Computed values

rock-salt rubidium hydride (Fm3̄m) was studied in PET-OMAD-S (machine-learned potential), where its Poisson's ratio (Hill average) equals 0.253, its longitudinal speed of sound in a polycrystal equals 3.155 km/s, its transverse speed of sound in a polycrystal equals 1.815 km/s and its elastic Debye temperature equals 202.2 K.
Within DFT-r2SCAN, MgZn2SSe2 (I-4m2) (+1% biaxial strain in the (100) plane) is found to have a mean lattice thermal conductivity at 300 K of 12.69 W/(m K), a lattice thermal conductivity across the c axis at 300 K of 14.42 W/(m K) and a mean lattice thermal conductivity at 300 K with a single isotope of each element of 13.27 W/(m K).
Within DFT-r2SCAN, LiIrSe₂ (P3̄m1) is found to have a formation energy of -0.77 eV per atom.
Ta₂W₃Ti₂ (R3̄m) was studied in EAM (force field), where its shear modulus (Hill average) equals 89.08 GPa, its Young's modulus (Hill average) equals 233.2 GPa, its elastic constant C11 equals 340.4 GPa, its elastic constant C12 equals 146.5 GPa, its elastic constant C13 equals 125.9 GPa and its elastic constant C33 equals 353.8 GPa.